Computed values

r2SCAN+U run on triclinic O3SrV [#2] finished: formation energy per atom = -2.87 eV per atom
r2SCAN run on orthorhombic GaMo5Nb6 [#71] finished: C44 = 70.3 GPa, C55 = 93.2 GPa, C66 = 68.8 GPa
r2SCAN run on orthorhombic CoCuNiTi [#47] finished: atomic volume = 11.6 Å³ per atom
r2SCAN run on monoclinic CaO3Ti [#14] finished: b-axis electron effective mass = 2.7 m_e, electron mass 14° off the ab-plane normal = 4.3 m_e, electron effective mass at 14° from the a axis = 6.9 m_e
HSE06 run on tetragonal BeCl4Li2 [#121] finished: calculated direct gap Eg^dir = 7.70 eV, calculated SOC-corrected band gap = 7.61 eV
r2SCAN run on Ag2CuAsS4 [I-4] finished: C11 = 83.9 GPa, C12 = 60.3 GPa, C13 = 56.2 GPa, C33 = 71.3 GPa, C44 = 17.3 GPa, C66 = 27.0 GPa
r2SCAN+rVV10 run on La4SnBi2Te [I-4m2] finished: color coordinate L* = 67, CIELAB a* (+ red, − green) = 1, CIELAB b* = -1, chroma C* = 2
r2SCAN+rVV10 run on Rb2TlNpBr6 [P21/c] finished: atomic volume = 37.7 Å³ per atom
r2SCAN run on NaPb2OsO6 [P21/c] finished: atomic volume = 13.6 Å³ per atom
r2SCAN run on monoclinic BaBe2F8Zn [#12] finished: Bader volume averaged over Ba sites = 24.8 Å^3, Bader volume averaged over Zn sites = 8.5 Å^3, Bader volume averaged over Be sites = 1.3 Å^3, Bader volume averaged over F sites = 15.2 Å^3
r2SCAN run on tetragonal Ge4Ni15Zn [#123] finished: average partial charge on nickel by Bader partitioning = -0.08 e, average partial charge on zinc by Bader partitioning = 0.32 e, average partial charge on germanium by Bader partitioning = 0.22 e
r2SCAN run on orthorhombic Al2AuRu [#65] finished: ρλ product along the least favorable axis = 18.8 ×10⁻¹⁶ Ω m²